Q: What does DD-RSH-CAM give for Pt on Zn's site in MgZn3Se4 in P-43m (an ordered alloy)?
A: The shortest Pt–Se bond length, q = +1 is 2.47 Å, the off-center distance of the Pt dopant, charge state +1 is 0.01 Å, the shortest Pt–Se bond length, q = 0 is 2.46 Å, the off-center distance of the Pt dopant, charge state 0 is 0.27 Å, the shortest Pt–Se bond length, q = -1 is 2.42 Å and the off-center distance of the Pt dopant, charge state -1 is 0.76 Å.

Q: What does DD-RSH-CAM give for the Pt_Mo defect in 2H-MoSe2?
A: The shortest Pt–Se bond length, q = -2 is 2.41 Å and the off-center distance of the Pt dopant, charge state -2 is 0.68 Å.